[r2SCAN] Ge at the Σ9 (221)[1-10] symmetric tilt grain boundary in bcc Mo, one solute atom per 0.89 nm² (remark: this method missed its lab check): min E_seg vs. substitutional solute in bulk Mo (E_seg < 0: segregation favored) = -1.28 eV
[r2SCAN+rVV10] Si at the coincidence interface of Mo(110) with two sheets of graphene, 1.12 nm² per solute atom, 16:22 coincidence of surface unit cells, 6.2° in-plane rotation, strain in graphene of -0.1% and -2.6% (remark: not checked against measurements; an idealized interface, with no sites tried inside the graphene): min E_seg vs. substitutional solute in bulk Mo (E_seg < 0: segregation favored) = -1.11 eV
[r2SCAN] Co-segregated Mo(110)/TiN(001) coincidence interface, most favourable interstitial site, a single solute atom per 0.84 nm², 12:10 in-plane cell ratio, misoriented by 26.2°, TiN strained -1.9%/-4.1% (remark: not checked against measurements; an idealized interface, with no sites tried inside the TiN): ΔE_seg (bulk Mo substitutional reference, negative = exothermic segregation) = -1.24 eV
[PBEsol] interfacial Pt in the Mo(110)/Si3N4(0001) coincidence interface (beta polymorph of Si3N4), area per solute 1.05 nm², supercell with 15:2 surface cells, rotation angle 19.5°, in-plane strains in Si3N4 of 3.6% and 1.5% (remark: not checked against measurements; an idealized interface, with no sites tried inside the Si3N4): min E_seg vs. substitutional solute in bulk Mo (E_seg < 0: segregation favored) = -1.80 eV
[r2SCAN] Bi at the coincidence-site interface formed by joining Mo(110) to Ru(0001), solute on the most open Mo site, interfacial coverage 1 atom / 1.05 nm², surface cells matched 15:16, rotation 24.7°, Ru strained 3% and 0.9% (remark: not checked against measurements; an idealized interface, with no sites tried inside the Ru): ΔE_seg (bulk Mo substitutional reference, negative = exothermic segregation) = -0.76 eV
[r2SCAN] Ru at the Mo(110)/Si-terminated 3C-SiC(111) coincidence interface, area per solute 0.84 nm², supercell with 6:5 surface cells, rotation angle 19.5°, in-plane strains in SiC of 2.3% and 0.2% (remark: not checked against measurements; an idealized interface, with no sites tried inside the SiC): min E_seg vs. substitutional solute in bulk Mo (E_seg < 0: segregation favored) = -0.71 eV
[PBEsol] Al at the coincidence interface of Mo(110) with N-terminated WC-type TaN(0001), one solute atom per 1.05 nm², matched at 15:14 surface cells, rotated by 0.4°, TaN strained by 1.4% and -0.7% (remark: not checked against measurements; an idealized interface, with no sites tried inside the TaN): min E_seg vs. substitutional solute in bulk Mo (E_seg < 0: segregation favored) = -0.08 eV
[r2SCAN] Re at the coincidence interface of Mo(110) with N-terminated wurtzite AlN(000-1), one solute atom per 0.84 nm², matched at 6:5 surface cells, rotated by 19.5°, AlN strained by 1.4% and -0.6% (remark: not checked against measurements; an idealized interface, with no sites tried inside the AlN): min E_seg vs. substitutional solute in bulk Mo (E_seg < 0: segregation favored) = -0.07 eV
[r2SCAN] Fe at the coincidence interface of Mo(110) with bcc Ta(110), one solute atom per 0.63 nm², matched at 9:8 surface cells, rotated by 19.5°, Ta strained by 1.1% and 1.1% (remark: not checked against measurements; an idealized interface, with no sites tried inside the Ta; an atom of the conductor has entered the other material): min E_seg vs. substitutional solute in bulk Mo (E_seg < 0: segregation favored) = -0.47 eV
[r2SCAN] Ar at the coincidence interface of Mo(110) with Al-terminated α-Al2O3(0001), substituting on the most open Mo site, one solute atom per 0.77 nm², matched at 11:4 surface cells, rotated by 7.1°, Al2O3 strained by 2.4% and -3.9% (remark: not checked against measurements; an idealized interface, with no sites tried inside the Al2O3; the cell's two interfaces act on each other across the thin layer; a lower, rearranged form isn't counted; the solute relaxes over 1 Å off that site): ΔE_seg (bulk Mo substitutional reference, negative = exothermic segregation) = -3.50 eV